According to PBEsol on HSE06 geometries, a complex of Ti on the Si site and antisite Si on the C sublattice (Ti_Si–Si_C) in 4H-SiC in P6_3mc (4H polytype, charge +3, spin 1/2, on the quasi-cubic site of C and the quasi-cubic site of Si, about Cs symmetry, nucleus: Si with 4 C at 1.81 to 1.93 Å, 1 Ti at 2.29 Å and 3 Si at 2.41 to 2.45 Å, part of the defect, 2.29 Å from the atom with the most spin) (remark: the ground state is unsure; the isotropic part lacks core polarization) has an isotropic HFCC of ²⁹Si of 4.34 MHz and a silicon-29 dipolar hyperfine coupling constant (A∥ − A_iso)/2 of -0.64 MHz.
At the HSE06 hybrid DFT level, a complex of Ti on the Si site and C on the Si site (Ti_Si–C_Si) in β-Si3N4 in P6_3/m (charge -3, spin 1/2, about C1 symmetry, nucleus: Si with 4 N at 1.65 to 1.75 Å, 3.08 Å from the atom with the most spin) (remark: the isotropic part lacks core polarization) shows an isotropic HFCC of ²⁹Si of -18.5 MHz and a silicon-29 dipolar hyperfine coupling constant (A∥ − A_iso)/2 of -1.16 MHz.
At the PBEsol on HSE06 geometries level, a complex of Te on a lattice site and S on a lattice site (Te_Si–S_Si) in c-Si (charge +1, spin 1/2, about Cs symmetry, nucleus: Si with 4 Si at 2.35 to 2.37 Å, 5.87 Å from the atom with the most spin, mean of 2 alike) (remark: probably depends on the cell's size; sensitive to the k-mesh; the isotropic part lacks core polarization) shows an isotropic HFCC of ²⁹Si of -15.0 MHz and a silicon-29 dipolar hyperfine coupling constant (A∥ − A_iso)/2 of -0.38 MHz.
According to PBEsol on HSE06 geometries, a complex of Zr on the Si site and F on the O site (Zr_Si–F_O) in alpha-quartz SiO2 (charge 0, spin 1/2, about C1 symmetry, nucleus: Si with 3 O at 1.61 to 1.62 Å and 1 F at 1.69 Å, 3.01 Å from the atom with the most spin) (remark: this charge is never the stable one; the isotropic part lacks core polarization) has an isotropic HFCC of ²⁹Si of -145 MHz and a silicon-29 dipolar hyperfine coupling constant (A∥ − A_iso)/2 of -12.2 MHz.
At the PBEsol on HSE06 geometries level, Nb on the Si site (Nb_Si) in zincblende Si0.5Ge0.5 in F-43m (an ordered alloy, charge -1, spin 1, about Td symmetry, nucleus: Si with 4 Ge at 2.40 Å, 6.79 Å from the atom with the most spin, mean of 12 alike, the higher in isotropic coupling's size of 2 such) (remark: the isotropic part lacks core polarization) shows an isotropic HFCC of ²⁹Si of 0.55 MHz and a silicon-29 dipolar hyperfine coupling constant (A∥ − A_iso)/2 of 0.06 MHz.